DFT results

crystal	method	elastic constant C44 [GPa]	elastic constant C55 [GPa]	elastic constant C66 [GPa]	elastic constant C15 [GPa]	elastic constant C25 [GPa]	elastic constant C35 [GPa]
monoclinic lanthanum niobate	DFT-r2SCAN	49.8	46.6	31.8	45.5	10.4	-16.8